{"compound": "a-InGaZnO4 (cooling rate 270 K/ps)", "system": "Zn atom (bonded to 4 O; 2.67 Å from the defect) at an O vacancy holding one H (charge -1; as H on metal; the missing O was bonded to 1 In, 1 Ga and 2 Zn; nearest metals Ga at 1.9 Å, In at 2.2 Å, Zn at 2.2 Å, Zn at 2.7 Å and Zn at 3.6 Å)", "method": "r2SCAN meta-GGA", "remark": "not checked against measurements; a learned potential made the glass; it may ionize in a larger cell; metals trap two of the electrons, and in HSE06 such forms are almost never as stable as charge +1; without the cell's charged background, about 0.2 eV higher per unit of positive charge; with the core hole its sign may differ", "Zn 1s BE shift (initial state only) vs. mean Zn BE of the defect-free film [eV]": 0.00, "initial-state Zn 1s core-level binding energy shift relative to the same atom in the defect-free structure [eV]": 0.06}